Formula, Symmetry, Case, Method, Remark, Result
potassium copper telluride (KCuTe), -, "thin film exposing the (11-20) face, about 11 Å thick (on the ordered crystal's own axes), with Cs for the outermost K", LDA, -, valence band maximum below the vacuum level 3.59 eV
intermetallic Ta2Ru3Al, P4/mmm, -, r2SCAN+rVV10, -, enthalpy of formation -0.60 eV/atom
intermetallic Ta3Sn, P4/mmm, "point defect V_Sn^{0}, 32-atom cell, Ta-rich", HSE06, doubtful: it includes the strain energy of another functional's geometry, formation energy 3.12 eV
intermetallic V2RhPt, Cmmm, "neutral antisite vanadium on the Pt sublattice, 32-atom cell, from the pure elements", PBEsol, -, formation energy 1.63 eV
AuAsO4(100), I-4, 15.1 Å film, MACE-MPA-0 (machine-learned potential), -, surface energy 0.29 J m⁻²
Ru2CuAl6, C2/m, "(100) surface, 16.7 Å film", BLYP, doubtful: it includes the strain energy of another functional's geometry, surface energy 0.87 J m⁻²
Y2SiSe(10-10), R-3m, 7.0 Å film, PBEsol, -, surface energy 1.59 J m⁻²
intermetallic AuGa(11-20), P6_3/mmc, 7.7 Å film, PBEsol, -, DOS within ~0.2 eV of EF 0.355 states/eV per atom